First-principles data

## *CH2OH → *CH2 + *OH on β-Mo2N(001) (Mo/N-terminated)
harmonic transition-state theory on rev-vdW-DF2 results
remark: this method missed its lab check on barriers
log10 of the backward rate constant in s⁻¹ (300 °C, per site at unit coverages): -1.3

## cleavage of fluorine from surface-bound SiFN(CH3)2, with SiN(CH3)2 and F both staying adsorbed, on tetragonal MoSi2(112) terminated by silicon
harmonic transition-state theory on RPBE//rev-vdW-DF2 results
log10 of the backward rate constant in s⁻¹ (300 °C, per site at unit coverages): 5.3

## the reaction SiCl3OCH(CH2N(CH3)2)(CH3)* → dmap* + SiCl3* on Ni/Si-terminated NiSi(111), dmap: 1-dimethylamino-2-propoxide
harmonic transition-state theory on RPBE//rev-vdW-DF2 results
remark: it probably has a faster way to split; only an estimate, as no saddle converged
log10 of the backward rate constant in s⁻¹ (300 °C, per site at unit coverages): -10.2
log10 of the reaction probability per collision from the gas (300 °C): -24.2

## dissociation of adsorbed AlClI into adsorbed AlCl and I on the Al/Co-terminated CoAl(110) surface
harmonic transition-state theory on RPBE//rev-vdW-DF2 results
log10 of the backward rate constant in s⁻¹ (300 °C, per site at unit coverages): 9.4

## Ir(CH2CHCH2)2* + H* → Ir(CH2CHCH2)* + CH3CHCH2* step on the (110) surface of IrAl with mixed Al/Ir termination
harmonic transition-state theory on r²SCAN+rVV10//rev-vdW-DF2 results
remark: the same calculation in rev-vdW-DF2 missed its lab check on barriers; the path may not begin at the reactant's pose
log10 of the backward rate constant in s⁻¹ (300 °C, per site at unit coverages): 5.0

## HCOOH(ads) → COOH(ads) + H(ads) on Mo(110) at a F precoverage of 7.1 nm⁻², surface cell area 1.12 nm²
harmonic transition-state theory on r²SCAN+rVV10//rev-vdW-DF2 results
remark: the same calculation in rev-vdW-DF2 missed its lab check on clean surfaces' barriers; the barrier may be too high, as the path starts above the reactants' lowest state; the layer rearranges into a higher form than its reference, and a lower one may exist
log10 of the backward rate constant in s⁻¹ (300 °C, per site at unit coverages): 8.0

## the reaction chd* → cyclo[CH2CHCHCHCHCH]* + H* on Si-terminated C49-TiSi2(021) (axes a < c < b), chd: 1,3-cyclohexadiene
harmonic transition-state theory on optB88-vdW//rev-vdW-DF2 results
remark: the same calculation in rev-vdW-DF2 missed its lab check on barriers; the surface itself rearranges
log10 of the backward rate constant in s⁻¹ (300 °C, per site at unit coverages): 4.9

## reaction Ru(acac)(CO)* → Ru(acac)* + CO* on Ru(10-11), acac: acetylacetonate
harmonic transition-state theory on optB88-vdW//rev-vdW-DF2 results
remark: the same calculation in rev-vdW-DF2 missed its lab check on barriers; close to its periodic image, so may depend on the cell's size
log10 of the backward rate constant in s⁻¹ (300 °C, per site at unit coverages): 8.4

## step Al(C2H5)3Cl* + Cu* → Al(C2H5)2Cl* + Cu(C2H5)* on the Al-terminated (001) facet of the θ phase of CuAl2
harmonic transition-state theory on RPBE//rev-vdW-DF2 results
remark: the path may rise further; only an estimate, as no saddle converged
log10 of the backward rate constant in s⁻¹ (300 °C, per site at unit coverages): 4.0

## the reaction Si2H6* → SiH3SiH2* + H* on Si-terminated MnP-type RhSi(011) (axes b < a < c)
harmonic transition-state theory on optB88-vdW//rev-vdW-DF2 results
remark: the same calculation in rev-vdW-DF2 missed its lab check on barriers; an adsorbate has partly split; no saddle, as the path falls straight to the products
log10 of the backward rate constant in s⁻¹ (300 °C, per site at unit coverages): 3.6

## the reaction AlH3F* → AlH3* + F* on Al-terminated γ-TiAl(110)
harmonic transition-state theory on optB88-vdW//rev-vdW-DF2 results
remark: the same calculation in rev-vdW-DF2 missed its lab check on barriers; the barrier may be far too high, as the path may not begin at the reactant's lowest pose
log10 of the backward rate constant in s⁻¹ (300 °C, per site at unit coverages): 10.2

## reaction Ta(NH3)Cp(CO)2* → TaCp(CO)2* + NH3* on N-terminated ε-TaN(10-11)
harmonic transition-state theory on r²SCAN+rVV10//rev-vdW-DF2 results
remark: the same calculation in rev-vdW-DF2 missed its lab check on barriers; the barrier may be far too high, as the path may not begin at the reactant's lowest pose; only an estimate, as no saddle converged
log10 of the backward rate constant in s⁻¹ (300 °C, per site at unit coverages): 3.1